First-principles data

DFT (r2SCAN) predicts that Rh3CaGe6 (Cmcm) has a Ca 3d PDOS at E_F (states/eV/Ca atom) of 0.16, a Rh 4d PDOS at E_F (states/eV/Rh atom) of 0.29, a Ge 4s PDOS at E_F (states/eV/Ge atom) of 0.058 and a Ge 4p PDOS at E_F (states/eV/Ge atom) of 0.28.
DFT (r2SCAN) gives BiPd6Sc (P4/mmm) a Sc 3d PDOS at E_F (states/eV/Sc atom) of 0.14, a Pd 4d PDOS at E_F (states/eV/Pd atom) of 0.14, a Bi 6s PDOS at E_F (states/eV/Bi atom) of 0.018 and a Bi 6p PDOS at E_F (states/eV/Bi atom) of 0.38.
DFT (r2SCAN) gives Tm2OsB6 (Pbam) a Tm 5d PDOS at E_F (states/eV/Tm atom) of 0.15, an Os 5d PDOS at E_F (states/eV/Os atom) of 0.10 and a B 2p PDOS at E_F (states/eV/B atom) of 0.029.
DFT (r2SCAN) predicts that HfGeS (I4/mmm) has a Hf 5d PDOS at E_F (states/eV/Hf atom) of 0.42, a Ge 4s PDOS at E_F (states/eV/Ge atom) of 0.058, a Ge 4p PDOS at E_F (states/eV/Ge atom) of 0.14 and a S 3p PDOS at E_F (states/eV/S atom) of 0.061.
DFT (r2SCAN) gives ZrGaS (P4/nmm) a Ga 4s PDOS at E_F (states/eV/Ga atom) of 0.029, a Ga 4p PDOS at E_F (states/eV/Ga atom) of 0.41, a Zr 4d PDOS at E_F (states/eV/Zr atom) of 0.63 and a S 3p PDOS at E_F (states/eV/S atom) of 0.080.
DFT (r2SCAN) gives La2ScPd4Si3 (P-4m2) a La 5d PDOS at E_F (states/eV/La atom) of 1.07, a La 4f PDOS at E_F (states/eV/La atom) of 0.099, a Sc 3d PDOS at E_F (states/eV/Sc atom) of 1.06, a Pd 4d PDOS at E_F (states/eV/Pd atom) of 0.32 and a Si 3p PDOS at E_F (states/eV/Si atom) of 0.61.
r2SCAN+U+rVV10 predicts that Cu2SbBr6 (C2/m) has a Cu 3d PDOS at E_F (states/eV/Cu atom) of 0.55, a Sb 5s PDOS at E_F (states/eV/Sb atom) of 0.19, a Sb 5p PDOS at E_F (states/eV/Sb atom) of 0.011 and a Br 4p PDOS at E_F (states/eV/Br atom) of 0.34.
DFT (r2SCAN) predicts that Ti3Cu3N (Fd-3m) has a Ti 3d PDOS at E_F (states/eV/Ti atom) of 1.31, a Cu 3d PDOS at E_F (states/eV/Cu atom) of 0.19 and a N 2p PDOS at E_F (states/eV/N atom) of 0.039.